Simulation summary

Ca3(BO3)As (P63/mmc)
functional: HSE06 hybrid DFT
theoretical E_gap: 3.06 eV

SnO(SO4) (Pnma, no. 62), start: r²SCAN
functional: GW (G₀W₀@r2SCAN)
theoretical E_gap: 5.63 eV

Li3TaSe4 (I-43m, no. 217)
functional: HSEsol
theoretical E_gap: 2.00 eV

Cs2VSbSeS4 (Pnma, no. 62)
functional: an optimally tuned hybrid with spin-orbit coupling
theoretical E_gap: 3.23 eV